intermediate in the aqueous cleavage of the Si-O bond of Si(CH=CH2)(CH3)2-OSiH3 (a cluster model of a silylated oxide or low-k film) by water (helped by H3PO4), 3 further explicit waters, etchant at 1 mol/L, associative path; at this point: adduct by B3LYP-D4/C-PCM -> Si-O bond distance (bond to the leaving group) 2.060 angstrom
polar orthorhombic (Pca21) ZrO2 with La on 6.25% of the cation sites and H on 3.12% of the anion sites, stress-free, one quasi-random Zr30La2O62H2 cell, uniform polarization reversal with the polar and spacer layers swapping roles by HSE06 on r2SCAN+rVV10 geometries -> calculated band gap (at the transition state) 5.42 eV
amorphous ternary oxide containing indium and zinc in a mole ratio of 1 to 5, Zn atom (bonded to 4 O; 3.59 Å from the defect) at an O vacancy (charge 0; the missing O was bonded to 2 In and 2 Zn; nearest metals In at 1.2 Å, Zn at 2.0 Å, In at 2.5 Å, Zn at 2.7 Å and Zn at 3.6 Å) by HSE06 on r2SCAN geometries (remark: such values missed their lab check; a learned potential made the glass) -> ⁶⁷Zn NMR quadrupolar coupling parameter C_Q -18.3 MHz
a single Rh adatom at a close-packed step of Nb(110) by DFT (PBEsol) -> total-energy difference, adatom at the base of the step minus adatom on the terrace -0.677 eV
bare Rh(111), band of the antisymmetric deformation of CH3 bonded to Al (mixed with the antisymmetric deformation of CH3 bonded to Al and Rh; 3 modes per cell) at the reacting site after the step AlMe3 → AlMe2* + Me*, 1.0 nm² cell by r2SCAN+rVV10 (remark: the product may have lower forms) -> share of the assigned vibration in the band 66 %
monoclinic ZrO2, substitutional silver on the zirconium site, M_tot = 0 μ_B at q = -1, M_tot = 1 μ_B at q = -2 by r2SCAN meta-GGA -> generalised configuration coordinate offset ΔQ between the -1 and -2 charge states 2.94 amu^½ Å, maximum displacement of any atom between the q = -1 and q = -2 geometries 0.24 angstrom
monoclinic HfO2 (space group P21/c), interstitial H next to interstitial O, net spin 1 μB at charge +2 and 0 μB at charge +1, in a metastable form at charge +2 by DD-r2SCAN (remark: the pair isn't bound at some charges; one charge is only metastable; such values missed their lab check) -> full width at half maximum of the emission band at 0 K for electron capture at charge +2 0.54 eV
metathesis reaction PtF6 + BCl3 → PtClF5 + BCl2F in the gas phase by CCSD(T)//ωB97X-D3(BJ) (remark: not checked against measurements; strong spin-orbit coupling is left out) -> enthalpy change of the reaction at 298 K -141.6 kJ/mol
Si, defect pair of a boron substitutional and a selenium substitutional, charge 0, spin 1/2, about Cs symmetry, nucleus: Si with 3 Si at 2.34 to 2.35 Å and 1 Se at 2.53 Å, with the most spin, mean of 2 alike by HSE06 hybrid DFT (remark: probably depends on the cell's size; the isotropic part lacks core polarization) -> ²⁹Si isotropic hyperfine coupling constant -24.6 MHz, anisotropic ²⁹Si hyperfine constant b (A∥ = a + 2b) -11.6 MHz
alpha-quartz SiO2, defect pair of substitutional sulfur on the oxygen site and substitutional zirconium on the silicon site, M_tot = 1 μ_B at q = +1, M_tot = 0 μ_B at q = 0 by HISS (remark: it has rearranged away from the named sites) -> generalised configuration coordinate offset ΔQ between the +1 and 0 charge states 9.42 amu^½ Å, maximum displacement of any atom between the q = +1 and q = 0 geometries 0.81 angstrom
wurtzite AlN (space group P63mc), O on N's site next to Zr on Al's site, charge -1, spin 1/2, about Cs symmetry, nucleus: N with 3 Al at 1.85 to 1.88 Å and 1 Zr at 2.12 Å, 2.12 Å from the atom with the most spin, mean of 2 alike by DD-PBE0 on HSE06 geometries -> ¹⁴N isotropic hyperfine coupling constant -0.26 MHz, ¹⁴N anisotropic hyperfine constant b (A∥ = a + 2b) 1.45 MHz, C_Q(¹⁴N) -0.84 MHz, N↑ − N↓ in the atom's Voronoi cell 0.042 electrons
Al2O3/4H-SiC(0001) interface, interstitial H (charge +1; 4.6 Å into the 4H-SiC from the interface at the Si face (0001) of 4H-SiC; nearest its centre are H at 0.0 Å, C at 1.1 Å and Si at 1.8 Å) in a stack by PBEsol on HSE06 geometries (remark: atoms' shifts narrowly missed their lab check; one small model of the interface) -> defect-induced initial-state Si 2p CLS of a single atom at 2.9 Å from the centre of the defect 0.36 eV, defect-induced initial-state Si 2p CLS of a single atom at 3.0 Å from the centre of the defect 0.80 eV, initial-state contribution to the defect-induced C 1s binding-energy shift ΔE_B, averaged over 2 atoms at a distance of 3.1 Å from the defect center 0.54 eV, initial-state contribution to the defect-induced C 1s binding-energy shift ΔE_B, averaged over 2 atoms at a distance of 3.3 Å from the defect center 0.40 eV, defect-induced initial-state Si 2p CLS of a single atom at 3.4 Å from the centre of the defect 0.40 eV